Calculated properties

* cubic Dy3InC (space group Pm-3m, no. 221): DFT-r2SCAN elastic constant C11 188 GPa, elastic constant C12 33.1 GPa, elastic constant C44 66.0 GPa